Calculated properties

r²SCAN gives lithium iron arsenide (LiFeAs) [P4/nmm] a density of states N(E) averaged over approximately E_F ± 0.2 eV of 0.485 states/eV per atom, a near-E_F spin polarization of 10.44 % and a max. atomic spin moment m_s of 2.270 μ_B.
PBEsol predicts that the (110) surface of B2 NiMn [Pm-3m] (6.1 Å film) has a density of states N(E) averaged over approximately E_F ± 0.2 eV of 0.818 states/eV per atom, a near-E_F spin polarization of -9.78 % and a max. atomic spin moment m_s of 3.567 μ_B.
r²SCAN predicts that LiRuGa2 [Fm-3m] has a density of states N(E) averaged over approximately E_F ± 0.2 eV of 0.416 states/eV per atom and a Fermi-surface average of v_F of 7.174 10⁵ m/s.
PBEsol predicts that the L21 LaCu2In (110) surface (7.2-Å-thick slab) has a density of states N(E) averaged over approximately E_F ± 0.2 eV of 0.636 states/eV per atom.
r²SCAN predicts that the ε-titanium hydride (101) surface [I4/mmm] (10.2-Å-thick slab) has a density of states N(E) averaged over approximately E_F ± 0.2 eV of 0.485 states/eV per atom.
PBEsol predicts that the YTiGe (100) surface [P4/nmm] (8.0-Å-thick slab) has a density of states N(E) averaged over approximately E_F ± 0.2 eV of 1.311 states/eV per atom.
WC predicts that the (001) surface plane of iron(II) sulfide (FeS) [Pnma] (5.6-Å-thick slab) (remark: doubtful) has a density of states N(E) averaged over approximately E_F ± 0.2 eV of 0.537 states/eV per atom.
PBEsol gives the (010) surface plane of cobalt monoboride (CoB) [Pnma] (9.1-Å-thick slab) (remark: doubtful) a density of states N(E) averaged over approximately E_F ± 0.2 eV of 0.282 states/eV per atom.
PBE predicts that the (001) surface of η-AuSn4 [Ccce] (13.3 Å film) has a density of states N(E) averaged over approximately E_F ± 0.2 eV of 0.570 states/eV per atom.
PBEsol predicts that the CoAg (11-20) surface [P-6m2] (5.3-Å-thick slab) has a density of states N(E) averaged over approximately E_F ± 0.2 eV of 1.078 states/eV per atom and a max. atomic spin moment m_s of 1.791 μ_B.
PBE predicts that the (001) surface of RuNiGe2 [P21] (4.7 Å film) (remark: doubtful) has a density of states N(E) averaged over approximately E_F ± 0.2 eV of 0.456 states/eV per atom.
optB88-vdW gives a free-standing 2D crystal of NbWSe4 [Cm] (1 ML) a density of states N(E) averaged over approximately E_F ± 0.2 eV of 0.593 states/eV per atom.
PBEsol predicts that the (100) surface plane of titanium monosilicide (TiSi) [Cmmm] (9.0-Å-thick slab) has a density of states N(E) averaged over approximately E_F ± 0.2 eV of 0.764 states/eV per atom.
PBE+D3(BJ) gives the (101) surface of CuO [P42/mmc] (10.3 Å film) a density of states N(E) averaged over approximately E_F ± 0.2 eV of 0.622 states/eV per atom.
PBE predicts that the gamma-molybdenum monocarbide (11-20) surface [P-6m2] (10.2-Å-thick slab) has a density of states N(E) averaged over approximately E_F ± 0.2 eV of 0.454 states/eV per atom.
PBEsol gives the L10 NiFe (110) surface (5.3-Å-thick slab) a density of states N(E) averaged over approximately E_F ± 0.2 eV of 1.015 states/eV per atom and a max. atomic spin moment m_s of 2.974 μ_B.
r²SCAN predicts that a free-standing 2D crystal of Nb2S3Te [Pmn2_1] (thickness of 4 layers) has a density of states N(E) averaged over approximately E_F ± 0.2 eV of 0.687 states/eV per atom.
PBEsol predicts that the (010) surface of HfTiGe2 [Amm2] (3.8 Å film) has a density of states N(E) averaged over approximately E_F ± 0.2 eV of 1.214 states/eV per atom.
r²SCAN gives the WC-type niobium nitride (11-20) surface [P-6m2] (10.2-Å-thick slab) a density of states N(E) averaged over approximately E_F ± 0.2 eV of 0.432 states/eV per atom.
PBE predicts that Sn [P63/mmc] (remark: doubtful) has a density of states N(E) averaged over approximately E_F ± 0.2 eV of 0.055 states/eV per atom.
PBE gives the B2 CoFe (110) surface (10.0-Å-thick slab) a density of states N(E) averaged over approximately E_F ± 0.2 eV of 0.631 states/eV per atom, a near-E_F spin polarization of -51.82 % and a max. atomic spin moment m_s of 2.893 μ_B.
r²SCAN gives HfZr2N3 [I4/mmm] a density of states N(E) averaged over approximately E_F ± 0.2 eV of 0.307 states/eV per atom.
PW91 gives the TaPbSe2 (11-20) surface [P-6m2] (5.1-Å-thick slab) a density of states N(E) averaged over approximately E_F ± 0.2 eV of 0.564 states/eV per atom.
r²SCAN predicts that a film with its surfaces parallel to the (001) planes of silver (Ag) (thickness ~12 Å, Au replacing the outermost Ag atoms) has a density of states N(E) averaged over approximately E_F ± 0.2 eV of 0.243 states/eV per atom.
PBE predicts that PtPd2 [I4/mmm] has a density of states N(E) averaged over approximately E_F ± 0.2 eV of 2.107 states/eV per atom.
PBE predicts that HfZr [P-6m2] has a density of states N(E) averaged over approximately E_F ± 0.2 eV of 0.895 states/eV per atom and a Fermi-surface average of v_F of 3.324 10⁵ m/s.
PBE predicts that the Fe2CoO3 (001) surface [I4/mmm] (6.3-Å-thick slab) has a density of states N(E) averaged over approximately E_F ± 0.2 eV of 0.843 states/eV per atom, a near-E_F spin polarization of -98.84 % and a max. atomic spin moment m_s of 3.697 μ_B.
PBEsol gives the (11-20) surface of Ti2OS2 [P-6m2] (5.0 Å film) a density of states N(E) averaged over approximately E_F ± 0.2 eV of 0.378 states/eV per atom.
PBE gives a film with its surfaces parallel to the (001) planes of iron (Fe) (roughly 8 angstroms thick) (remark: doubtful) a density of states N(E) averaged over approximately E_F ± 0.2 eV of 2.322 states/eV per atom.
LDA predicts that the beta-zirconium monosilicide (010) surface [Cmcm] (14.8-Å-thick slab) has a density of states N(E) averaged over approximately E_F ± 0.2 eV of 0.696 states/eV per atom.
PBEsol predicts that the ZrTa2 (100) surface [I4/mmm] (5.0-Å-thick slab) has a density of states N(E) averaged over approximately E_F ± 0.2 eV of 1.064 states/eV per atom.
PBEsol predicts that the ZrLi (100) surface [P4/nmm] (7.5-Å-thick slab) has a density of states N(E) averaged over approximately E_F ± 0.2 eV of 0.960 states/eV per atom.